With RPBE, we obtain for diffusion of the interstitial N along the coincidence interface of B20 CoSi(001) with Ti-terminated TiN(111) (matched at 6:15 surface cells, rotated by 0°, TiN strained by 1.5% and -2.4%) (remark: the same calculation in r2SCAN missed its lab check; an idealized interface; not relaxed in its magnetic state; the interface was relaxed in a higher electronic state) a defect segregation energy with respect to bulk CoSi (negative = bound) of -3.39 eV.
Calculations on diffusion of the Si self-interstitial along the coincidence interface of B20 CoSi(001) with bcc Ta(110) (matched at 6:15 surface cells, rotated by 1°, Ta strained by 2.7% and -3.2%) with GGA-PBEsol (remark: the same calculation in r2SCAN missed its lab check; an idealized interface; not relaxed in its magnetic state; the defect's lowest form includes an antisite, and might come apart; the interface was relaxed in a higher electronic state) yield a defect segregation energy with respect to bulk CoSi (negative = bound) of -4.64 eV.